Calculated properties

1. reaction Rh(hfac)(CO)2* → Rh(CO)2* + hfac* on Rh(211) precovered with 5.6 O per nm², 1.78 nm² cell, hfac: hexafluoroacetylacetonate: harmonic transition-state theory on optB88-vdW//rev-vdW-DF2 (remark: the same calculation in rev-vdW-DF2 missed its lab check on clean surfaces' barriers; may be too fast, as any rise to the separated fragments isn't counted; DFT didn't follow the whole path) log10 of the forward rate coefficient in s⁻¹ at 200 °C 4.4, log10 of the forward rate coefficient in s⁻¹ at 300 °C 6.0, log10 of the forward rate coefficient in s⁻¹ at 400 °C 7.0, decadic logarithm of the reactive sticking coefficient at 300 °C in the absence of blocking by the layer 0.0